| Formula | Space group | Case | Theory | Result |
|---|---|---|---|---|
| RbK2Ag3As2 | R-3m, no. 166 | - | r2SCAN+rVV10 | r2SCAN-BTE κl ∥ a at room temperature 1.22 W m⁻¹ K⁻¹; κL along b at room temperature (r2SCAN, phonon BTE) 1.22 W m⁻¹ K⁻¹; c-axis κ_lat at room temperature from first-principles Boltzmann transport (r²SCAN) 1.05 W m⁻¹ K⁻¹; Λ50 at room temperature (phonon BTE, r2SCAN) 16.5 nm; r2SCAN-BTE orientationally averaged lattice thermal conductivity at room temperature in the isotopically pure limit 1.17 W m⁻¹ K⁻¹; fractional four-phonon contribution to the inverse lifetime of heat-carrying phonons at room temperature from Boltzmann transport theory at the r2SCAN level 15.6 % |
| Sc2SnI2 | R-3m, no. 166 | - | r2SCAN | theoretical density 4.81 g/cm³; decomposition energy (negative if stable) 17 meV atom⁻¹; atomisation energy per atom 3.87 eV atom⁻¹ |
| Mn2V3O8 | Pca21, no. 29 | - | r2SCAN+U | atomic volume 11 Å³/atom |
| CdGaSbTe | R3m, no. 160 | temperature: 300, grain: 50 | Boltzmann equation in r2SCAN+rVV10 | orientation-averaged phonon thermal conductivity at room temperature from r²SCAN Boltzmann transport calculations 6.97 W m⁻¹ K⁻¹; minimum over directions of the lattice thermal conductivity κl at room temperature from r2SCAN Boltzmann transport 6.02 W m⁻¹ K⁻¹; κL anisotropy (max/min) at room temperature from the r²SCAN phonon BTE 1.24; mean phonon Γ/ω at room temperature (r2SCAN BTE) 1.27 %; proportion of κL due to wave-like phonon tunnelling at room temperature (Boltzmann equation, r2SCAN) 0.66 %; orientationally averaged lattice contribution to the thermal conductivity for a crystallite size of 50 nm at room temperature (vdW-corrected r2SCAN) 3.1 W m⁻¹ K⁻¹ |
| TmNiSi2 | Cmcm | (001) surface, no spin | r2SCAN | surface formation energy 1.5 J m-2 |
| Sr3CuMnO6 | C2/c | - | r2SCAN+U | net spin moment 0.0 μB/atom |
| Pb2PtO6 | P42/mnm, no. 136 | - | r2SCAN | net spin moment 0.0 μB/atom |
| La2Zn5Ga3 | Ibam, no. 72 | - | r2SCAN | modulus of rigidity (G) 52 GPa; modulus of elasticity in tension 128 GPa |